{"compound": "Ge₇Hf₄In", "space_group": "I4̄m2", "method": "DFT (r2SCAN)", "mean Bader atomic volume of hafnium [Å3]": 14.6, "mean Bader atomic volume of indium [Å3]": 19.3, "mean Bader atomic volume of germanium [Å3]": 20.1}
{"compound": "Br₆Cs₂GeSr", "space_group": "Fm3̄m", "method": "r²SCAN+rVV10", "mean Bader atomic volume of cesium [Å3]": 42.7, "mean Bader atomic volume of strontium [Å3]": 18.4, "mean Bader atomic volume of germanium [Å3]": 16.7, "mean Bader atomic volume of bromine [Å3]": 41.9}
{"compound": "C₁₀H₁₆B₂N₂O₂", "space_group": "C2/c", "method": "r²SCAN+rVV10", "mean Bader atomic volume of carbon [Å3]": 9.8, "mean Bader atomic volume of hydrogen [Å3]": 6.6, "mean Bader atomic volume of boron [Å3]": 5.4, "mean Bader atomic volume of oxygen [Å3]": 15.1, "mean Bader atomic volume of nitrogen [Å3]": 13.3}
{"compound": "Ba₂Ce₂O₅", "space_group": "C2/m", "method": "r²SCAN+U", "mean Bader atomic volume of barium [Å3]": 24.9, "mean Bader atomic volume of cerium [Å3]": 19.1, "mean Bader atomic volume of oxygen [Å3]": 17.0}
{"compound": "AgCrS₄Ti", "space_group": "P2/m", "method": "DFT (r2SCAN)", "mean Bader atomic volume of silver [Å3]": 18.3, "mean Bader atomic volume of chromium [Å3]": 9.4, "mean Bader atomic volume of titanium [Å3]": 8.8, "mean Bader atomic volume of sulfur [Å3]": 24.2}
{"compound": "Al₆MgPd₃", "space_group": "P2₁/m", "method": "DFT (r2SCAN)", "mean Bader atomic volume of magnesium [Å3]": 6.0, "mean Bader atomic volume of palladium [Å3]": 31.0, "mean Bader atomic volume of aluminum [Å3]": 11.0}
{"compound": "AlBa₂EuO₅", "space_group": "P2₁", "method": "DFT (r2SCAN)", "mean Bader atomic volume of barium [Å3]": 24.1, "mean Bader atomic volume of europium [Å3]": 14.8, "mean Bader atomic volume of aluminum [Å3]": 3.6, "mean Bader atomic volume of oxygen [Å3]": 16.1}
{"compound": "AlZr₄", "space_group": "I4/m", "method": "DFT (r2SCAN)", "mean Bader atomic volume of zirconium [Å3]": 21.1, "mean Bader atomic volume of aluminum [Å3]": 24.2}
{"compound": "AgCuSnTe₃", "space_group": "P2₁/m", "method": "r²SCAN+rVV10", "mean Bader atomic volume of silver [Å3]": 20.1, "mean Bader atomic volume of copper [Å3]": 14.1, "mean Bader atomic volume of tin [Å3]": 23.2, "mean Bader atomic volume of tellurium [Å3]": 33.0}
{"compound": "B₂Ni₅O₁₀V", "space_group": "Pmc2₁", "method": "r²SCAN+U", "mean Bader atomic volume of nickel [Å3]": 8.5, "mean Bader atomic volume of vanadium [Å3]": 7.4, "mean Bader atomic volume of boron [Å3]": 1.6, "mean Bader atomic volume of oxygen [Å3]": 11.4}
{"compound": "C₁₀H₃₂CoN₆O₁₆S₂", "space_group": "P1̄", "method": "r²SCAN+U+rVV10", "mean Bader atomic volume of nitrogen [Å3]": 15.6, "mean Bader atomic volume of hydrogen [Å3]": 3.1, "mean Bader atomic volume of cobalt [Å3]": 9.3, "mean Bader atomic volume of carbon [Å3]": 8.6, "mean Bader atomic volume of oxygen [Å3]": 17.2, "mean Bader atomic volume of sulfur [Å3]": 3.6}
{"compound": "AlCl₆Rh", "space_group": "C2", "method": "r²SCAN+rVV10", "mean Bader atomic volume of aluminum [Å3]": 4.1, "mean Bader atomic volume of rhodium [Å3]": 13.1, "mean Bader atomic volume of chlorine [Å3]": 26.4}